Computed values

Calculations on La2NiCuZn4 in Amm2 with DFT (PBE) yield a net magnetic moment μ of 0.00 μB per atom. Calculations on Mn2CuGe in P4/mmm with DFT (r2SCAN) yield a net magnetic moment μ of 0.00 μB per atom. Calculations on RbNaZrF6 in P4/nmm with DFT (PBEsol) yield a net magnetic moment μ of 0.00 μB per atom. Calculations on pyrite-type PdSb2 with DFT (PBE) yield a net magnetic moment μ of 0.00 μB per atom.